Simulation summary

r2SCAN on HSE06 geometries run on wurtzite aluminum nitride (space group P63mc), vacancy-silicon pair (Va_N–Si_Al), charge -1, spin 1/2, about Cs symmetry, nucleus: Al with 4 N at 1.89 to 1.91 Å, 3.33 Å from the atom with the most spin, mean of 2 alike (remark: the isotropic part lacks core polarization) finished: isotropic hyperfine parameter a for ²⁷Al = 18.3 MHz, ²⁷Al anisotropic hyperfine constant b (A∥ = a + 2b) = 1.13 MHz